Compound & Case & Functional & Average Sb–O(ligand) bond length [Å] & Mean bond length ⟨Sb–OH⟩ [Å] & Number of hydrogen bonds accepted from the solute by outer-shell water molecules & Count of accepted hydrogen bonds from outer-sphere water \\
\hline
aqueous-phase [Sb(H$_3$SiO$_4$)(OH)$_5$]− & octahedral, singlet, ligand bound by 1 O, protonated at O ×3; ligand, in any protonation state: silicate & B3LYP-D4/C-PCM with 12 explicit outer waters & 2.036 & 2.018 & 7 & 9 \\